Computed values

AlPtMg (space group P63/mmc, hexagonal) by DFT-r2SCAN => half-Heusler (C1_b) relative energy E_rel 72 meV per atom
RbKPt (space group P63/mmc) by DFT-r2SCAN => half-Heusler (C1_b) relative energy E_rel -3 meV per atom